Calculated properties

According to PBEsol, InAgTeSe (P2/m) has a mean density of states in a window of roughly ±0.2 eV centred on E_F of 0.236 states/eV per atom.